Li<sub>2</sub>LaYS<sub>4</sub> (space group I-4m2) was studied in HSE06, where its calculated band gap equals 3.06 eV.

C<sub>6</sub>H<sub>9</sub>N<sub>3</sub>S<sub>2</sub> (space group P2<sub>1</sub>) ((001)-plane biaxial strain: -2.4%) was studied in r2SCAN+D3(BJ), where its calculated band gap equals 2.17 eV.

Within r2SCAN, TbCuAs<sub>2</sub> (space group P4/nmm) (+1.5% (001) biaxial strain, out-of-plane dimension fixed) is found to have a calculated band gap of 0.00 eV.

Tl<sub>4</sub>MnPbF<sub>12</sub> (space group R-3m) (6 GPa) was studied in HSE06, where its calculated band gap equals 2.56 eV.